Simulation summary

With HSE06-D3(BJ)//r²SCAN+rVV10, we obtain for the etch step (*Si)SiF3 + H2O(g) → *SiH + SiF3(OH)(g) (H2O breaking the last Si-Si back bond; once the site has reacted with 2 F2) on fluorine-terminated silicon (110) with one Si-F bond per top-layer atom (A_cell = 1.25 nm²) (remark: its k-points omit Γ, so the gap may be too wide; may include the relief of strain in an etched pit) a computed thin-slab band gap including surface states after the reaction step and removal of any gaseous product of 2.46 eV, a vacuum-aligned highest occupied level of the product slab, free of gaseous products of -7.42 eV and a position of the slab's lowest empty electronic level after the step and loss of any gaseous product (vacuum level set to zero) of -4.96 eV.
Calculations on the etch step (*N)2(*NH)SiH + HCl(g) → (*N)(*NH)SiHCl + *NH (HCl breaking the Si-N back bond (to *N)) on (0001) face of β-Si3N4 carrying 6.0 Si–H and 6.0 NH per nm² (A_cell = 1.50 nm²) with HSE06-D3(BJ)//r²SCAN+rVV10 yield a computed band gap of the thin slab before the reaction step, including surface states of 4.92 eV, a vacuum-aligned HOMO level of the starting slab of -5.74 eV, a vacuum-referenced lowest unoccupied eigenvalue of the slab prior to the step of -0.82 eV, a computed thin-slab band gap including surface states at the transition state of 4.96 eV and a computed E_g of the thin slab with adsorbed products, surface states included of 4.96 eV.
Calculations on the etch step (*Ge)3GeH + CF3(g) → (*Ge)3Ge• + CHF3(g) (CF3• taking H) on hydrogen-terminated germanium (111) with one Ge-H bond per top-layer atom (A_cell = 1.25 nm²) with HSE06-D3(BJ)//r²SCAN+rVV10 (remark: its k-points omit Γ, so the gap may be too wide) yield a computed band gap of the thin slab before the reaction step, including surface states of 1.82 eV, a vacuum-aligned HOMO level of the starting slab of -4.87 eV, a vacuum-referenced lowest unoccupied eigenvalue of the slab prior to the step of -3.05 eV, a computed thin-slab band gap including surface states after the reaction step and removal of any gaseous product of 0.90 eV, a vacuum-aligned highest occupied level of the product slab, free of gaseous products of -4.87 eV and a position of the slab's lowest empty electronic level after the step and loss of any gaseous product (vacuum level set to zero) of -3.97 eV.
Calculations on the reaction O-AlH2(NMe3)* + NH3 → O-AlH(NH2)(NMe3)* + H2 (co-reactant's ligand exchange; following O-H* + AlH3(NMe3) → O-AlH2(NMe3)* + H2; the grafted Al is bonded to one O of the surface) on α-cristobalite SiO2(101) with 4.9 single silanols per nm² (1.63 nm² cell) with HSE06-D3(BJ)//r²SCAN+rVV10 yield a computed thin-slab band gap including surface states before the reaction of 6.48 eV, a vacuum-referenced highest occupied level of the unreacted slab of -7.30 eV, a lowest unoccupied eigenvalue of the slab prior to the step (E_vac = 0) of -0.82 eV, a computed band gap of the thin slab at the transition state (surface states included) of 5.62 eV, a computed thin-slab band gap including surface states after the reaction and removal of any gaseous product of 6.12 eV and a vacuum-aligned highest occupied eigenvalue of the slab in the final state without any gas-phase product of -6.84 eV.
Calculations on the etch step (*Ge)(*GeH)(*Si)Si(OH) + HCl(g) → (*GeH)(*Si)SiCl(OH) + *GeH (HCl breaking the Si-Ge back bond) on slab of Si0.5Ge0.5(100) with OH and H bonded to the Si and Ge atoms of each dimer, respectively, on alternating sides of the row (attack on the 2.39 Å bond of Si, initial distances to O, Si, Ge and Ge of 1.66, 2.36, 2.39 and 2.47 Å respectively, 1.22 nm² slab cell) with r²SCAN+rVV10 (remark: its k-points omit Γ, so the gap may be too wide; one random arrangement of the alloy) yield a computed band gap of the thin slab before the reaction step, including surface states of 1.49 eV and a computed thin-slab band gap including surface states after the reaction step and removal of any gaseous product of 1.64 eV.
With HSE06-D3(BJ)//r²SCAN+rVV10, we obtain for the etch step *OH + *OH → *O + H2O(g) (H2O forming from OH and a neighbouring OH; once the site has reacted with 2 HBr) on pristine (110) facet of rutile-phase SnO2 (A_cell = 1.29 nm²) (remark: sensitive to the slab's thickness; the initial surface may have a lower form) a computed band gap of the thin slab before the reaction step, including surface states of 2.32 eV, a vacuum-aligned HOMO level of the starting slab of -8.47 eV and a vacuum-referenced lowest unoccupied eigenvalue of the slab prior to the step of -6.16 eV.
With HSE06-D3(BJ)//r²SCAN+rVV10, we obtain for the etch step *Ga + *OH + HF(g) + NH3(g) → *Ga-F + H2O(g) + NH3(g) (HF turning OH into H2O, with NH3 as the proton's relay) on GaN(10-10), with one OH on each top Ga and one H on each top N (0.99 nm² cell) (remark: the saddle covers only a later part of the step) a computed thin-slab band gap including surface states at the transition state of 3.82 eV.
Calculations on the etch step PF3(g) → F (on 1 Al) + PF2 (on 2 Al and 1 O) (PF3 breaking its P-F bond) on pristine (1-102) facet of α-Al2O3 (A_cell = 1.22 nm²) with HSE06-D3(BJ)//r²SCAN+rVV10 (remark: the saddle covers only a later part of the step) yield a computed thin-slab band gap including surface states at the transition state of 5.76 eV.
Calculations on the reaction H2O(g) + C2H5* → OH* + C2H6(g) (exchange with a surface group; the molecule's H atom bonds to the surface group's C atom, and the rest of the molecule stays on the surface) at a surface Al atom on otherwise H-covered AlN(0001) (H on three top atoms in four, a neighbouring Al bears H, 1.00 nm² cell) with HSE06-D3(BJ)//r²SCAN+rVV10 (remark: its k-points omit Γ, so the gap may be too wide; the surface rearranged as it relaxed) yield a computed thin-slab band gap including surface states before the reaction of 4.79 eV, a vacuum-referenced highest occupied level of the unreacted slab of -7.87 eV, a lowest unoccupied eigenvalue of the slab prior to the step (E_vac = 0) of -3.08 eV, a computed band gap of the thin slab at the transition state (surface states included) of 5.07 eV, a computed thin-slab band gap including surface states after the reaction and removal of any gaseous product of 4.97 eV and a vacuum-aligned highest occupied eigenvalue of the slab in the final state without any gas-phase product of -8.20 eV.
Calculations on a neutral Ca atom on Al's site in clean (11-20) surface of AlN (A_cell = 1.07 nm²) with r²SCAN+rVV10 (remark: includes a rearrangement of the surface; its k-points omit Γ, so the gap may be too wide) yield a computed E_g with Ca in the top atomic plane of the slab of 0.76 eV and a computed thin-slab gap with surface states, Ca in the second layer from the top of 1.19 eV.
Calculations on a neutral As atom on Si's site in clean Si(001)-2×1, strained by −1.5% in its plane (A_cell = 2.29 nm²) with HSE06-D3(BJ)//r²SCAN+rVV10 (remark: a carrier lies partly on the slab's underside; its electronic state is in doubt; its k-points omit Γ, so the gap may be too wide) yield a computed gap of the thin slab with its surface states (with As in the fourth atomic layer (between the dimer rows)) of 0.18 eV, a highest occupied level of the slab (with As in the fourth atomic layer (between the dimer rows), relative to vacuum) of -4.69 eV, a lowest unoccupied level of the slab (with As in the fourth atomic layer (between the dimer rows), relative to vacuum) of -4.51 eV, a computed gap of the thin slab with its surface states (with As in the fourth atomic layer (under a dimer row)) of 0.27 eV, a highest occupied level of the slab (with As in the fourth atomic layer (under a dimer row), relative to vacuum) of -4.75 eV and a lowest unoccupied level of the slab (with As in the fourth atomic layer (under a dimer row), relative to vacuum) of -4.48 eV.
Calculations on the etch step *GaF + F2(g) → *GaF-F + F (on 1 As), where F is shared with Ga (F2 splitting its F-F bond; once the site has reacted with 1 F2) on GaAs(110) (clean surface) (A_cell = 1.35 nm²) with HSE06-D3(BJ)//r²SCAN+rVV10 (remark: its k-points omit Γ, so the gap may be too wide) yield a computed band gap of the thin slab before the reaction step, including surface states of 2.06 eV, a vacuum-aligned HOMO level of the starting slab of -6.15 eV, a vacuum-referenced lowest unoccupied eigenvalue of the slab prior to the step of -4.09 eV and a computed E_g of the thin slab with adsorbed products, surface states included of 2.00 eV.